[r²SCAN] amorphous InGaZnO4, In atom (bonded to 5 O; 2.22 Å from the defect) at an O vacancy (charge +2; the missing O was bonded to 3 In; nearest metals In at 2.1 Å, In at 2.2 Å, In at 2.2 Å, Zn at 3.0 Å and In at 3.2 Å) (remark: such values missed their lab check, which had only other elements; a learned potential made the glass; the sign means little, as η is near 1): C_Q (e²qQ/h) of ¹¹⁵In = 231 MHz, η_Q = 0.92